First-principles data

Crystal; Space group; Case; Theory; Remark; Result; experimental value
Bi2LuO4Cl; P4/mmm; -; HSE06 hybrid DFT; -; "calculated largest energy gap near the Fermi level 2.471 eV; calculated gap between the highest occupied and lowest unoccupied levels 2.471 eV"; -
B2 ZnTi; -; neutral antisite Zn on the Ti sublattice, Zn-rich limit, 32-atom supercell; DFT (PBEsol); -; formation energy E_f 0.2 eV; -
FeB-type HfSi; Pnma; neutral Si vacancy, 32-atom cell, Si-rich; DFT (PBE); -; formation energy E_f 2.5 eV; -
GeTiO3; R-3; nanosheet, 2-layer stack; rev-vdW-DF2; -; "⟨d_NN⟩ 1.933 angstrom; thickness excluding van der Waals radii 10.67 angstrom; average layer spacing d_avg 6.564 angstrom"; -
AlScGaIn3N6; Cm; -; PET-OMAD-S (machine-learned potential); -; "G_Hill 58.91 GPa; isotropic Young's modulus in the Voigt–Reuss–Hill (VRH) scheme 156.1 GPa; highest zone-center phonon frequency of the computed cell 666.8 cm^-1; mixing energy relative to In3GaAl2N6 and In3GaSc2N6 in the Cm structure -1.388 meV atom⁻¹"; -
CdGdCsTe3; Cmcm; neutral Te self-interstitial, 36 atoms/cell; HSE06 hybrid DFT; -; maximum local spin moment 6.885 μB; -
Ge3Si3N8; P-6; neutral Ge vacancy, 42 atoms/cell; DFT (PBEsol); -; "cell spin magnetic moment 4 μB; maximum local spin moment 0.668 μB"; -
SnSSe (110); Imma; film thickness 8.0 Å; PBE+D3(BJ); doubtful: it includes the strain energy of another functional's geometry; surface energy γ 0.5 J m-2; -
Ge7Si; P3m1; Mn dopant on a Si site, 1/4 substitution; DFT (PBEsol); -; "unit cell dimension a 4.001 angstrom; lattice parameter c 13.02 angstrom; average bond length at the dopant site (4 nearest neighbors) 2.401 angstrom; ΔV/V (per-atom volumes) 0.131 %"; -
Ti3HfN4; Pm-3m; -; DFT-LDA; doubtful: it includes the strain energy of another functional's geometry; formation energy from the elements -2.4 eV per atom; -
vanadium monoselenide; -; slab model of the (11-20) surface, ~7 Å thick, outermost Se replaced by P; DFT (PBEsol); -; electron work function 4.9 eV; -
In2Bi2As3Br3; Cm; nanosheet, 1L; r2SCAN+D4; doubtful; valence band maximum below the vacuum level 5.4 eV; -
TiPbCl6; R3; nanosheet, 2-layer stack; HSE03; doubtful: the cells may differ in a second way, such as a distortion that only some of them made, so their differences needn't come from the stated change; valence band maximum below the vacuum level 8.3 eV; -
Au8NaK3; P3m1; -; DFT (PBE); -; cell volume per atom 23 Å3/atom; -
Pd2GeSi; Pmn21; -; DFT (PBEsol); -; formation energy from the elements -0.6 eV per atom; -
SnCuAg2; Pmn21; -; WC; doubtful: it includes the strain energy of another functional's geometry; formation energy from the elements 0.0 eV per atom; -
Hf2Ta3; C2/m; (100) surface, 20.7 Å film; DFT-LDA; -; D(E) averaged from about 0.2 eV below to about 0.2 eV above E_F 1.264 states/eV per atom; -
Mg3As2P4; P-43m; -; DFT (PBE); -; cell volume per atom 23 Å3/atom; -
lithium thiogallate (100); Pmn21; film thickness 13.3 Å; DFT (PBEsol); -; calculated energy gap 2.2 eV; bulk LiGaS2 (Pna21): band gap = 4.15 eV
GaAlN2; P4/mmm; -; WC; doubtful: it includes the strain energy of another functional's geometry; mixing energy relative to AlN and GaN in the Fm-3m structure 34.95 meV atom⁻¹; -
GaScY2N4; R-3m; -; r2SCAN meta-GGA; -; "unit cell dimension a 3.310 angstrom; lattice parameter c 31.64 angstrom"; -
Si5C3Ge2; Cm; -; SCAN; -; D(E) averaged from about 0.4 eV below to about 0.4 eV above E_F 0.104 states/eV per atom; -
Nb3Ta3C2B4; P-3m1; Cl dopant on a C site, 1/6 substitution; SevenNet-l3i5 (machine-learned potential); -; substitution energy E_sub 1.1 eV; -
ilmenite-type magnesium metasilicate (10-11); -; film thickness 11.7 Å; PBE+D3(BJ); -; valence band maximum below the vacuum level 5.5 eV; -
Ni3Pd2Ir3Si4; Pm; -; optB86b-vdW; -; calculated energy gap 0.0 eV; -
GaIn2As2Sb; P3m1; Si dopant on an As site (next to 4 In), 1/8 substitution; DFT-LDA; -; substitution energy E_sub 1.1 eV; -
ZrHfS4; P-3m1; As dopant on a S site (next to 3 Hf), 1-in-16 doping, with +1.5% equibiaxial strain parallel to (0001); PBE+D3(BJ); -; "unit cell dimension a 3.670 angstrom; lattice parameter c 11.30 angstrom; average bond length at the dopant site (3 nearest neighbors) 2.691 angstrom; ΔV/V (per-atom volumes) -0.774 %"; -
PtGe2; Pnnm; -; PET-OMAD-S (machine-learned potential); -; formation energy from the elements -0.4 eV per atom; -
Nb2CN; P4/mmm; -; PET-OMAD-S (machine-learned potential); -; cell volume per atom 11 Å3/atom; -
AlGaP2 (11-20); P3m1; film thickness 3.8 Å; DFT (PBE); -; CBM depth below vacuum 3.8 eV; -
Ti2SiGeO8; Immm; -; SevenNet-l3i5 (machine-learned potential); -; formation energy from the elements -2.5 eV per atom; -
Mg3ZnO4; C2/m; (010) surface, 7.5 Å film; DFT (PBEsol); -; valence band maximum below the vacuum level 4.6 eV; -